Calculated properties

crystal; space group; functional; result; expt.
orthorhombic Sc3HfH8; #65; r2SCAN; "crystallographic density Dx 5.02 g cm⁻³; decomposition energy ΔEd (compound minus competing phases) 1 meV/atom; crystal binding energy relative to isolated atoms 3.81 eV/atom; total density of states (TDOS) at EF 0.20 per eV per atom"; -
triclinic Na4WO5; #2; r2SCAN; bulk modulus B0 70 GPa; -
monoclinic ScIrS3; #11; r2SCAN+rVV10; "crystallographic density Dx 5.75 g cm⁻³; decomposition energy ΔEd (compound minus competing phases) 88 meV/atom; crystal binding energy relative to isolated atoms 5.49 eV/atom"; -
rutile MoO2; P42/mnm; r2SCAN+U; "largest atomic magnetic moment 1.24 μB; Js 0.67 T; Fermi-level spin polarization magnitude 100 %; lowest energy among non-FM spin configurations, referenced to FM 95.5 meV per magnetic atom"; -
NbSn2Bi; C2/m; r2SCAN+rVV10; heat of formation -0.05 eV/atom; -
RbLi3TiS4; P-43m; HSEsol; heat of formation -1.48 eV/atom; -
monoclinic Ba3HfSe5; #15; r2SCAN; "crystallographic density Dx 5.76 g cm⁻³; decomposition energy ΔEd (compound minus competing phases) 8 meV/atom; crystal binding energy relative to isolated atoms 4.93 eV/atom"; -
Gd2Ni2O5; P4/mmm; r2SCAN+U; "crystallographic density Dx 8.18 g cm⁻³; decomposition energy ΔEd (compound minus competing phases) 276 meV/atom"; -
FeNbO4; C2/m; r2SCAN; computed electronic band gap 1.85 eV; FeNbO4 (phase not stated): band gap = 2.05 eV (indirect, photoelectrolysis quantum efficiency)
monoclinic GaTi2TaO8(011) slab; #7; r2SCAN; surface formation energy 1.33 J/m^2; -
rhombohedral Ba3Sr4Gd3Y3PtTe12; #146; HSE06; computed Eg (direct) 0.28 eV; -
orthorhombic Zn2PN3; #44; r2SCAN; "crystallographic density Dx 5.42 g cm⁻³; decomposition energy ΔEd (compound minus competing phases) 89 meV/atom; crystal binding energy relative to isolated atoms 3.91 eV/atom"; -
orthorhombic Sr4CoPd3; #38; r2SCAN; atomic volume 27.8 A^3/atom; -
Ti5Ga3O; P63/mcm; r2SCAN; atomic volume 14.4 A^3/atom; -
trigonal CaCd2Cl6; #162; HSE06; computed electronic band gap 5.15 eV; -
monoclinic Fe2SeS2; #9; r2SCAN+rVV10; net magnetization 0.00 μB/atom; -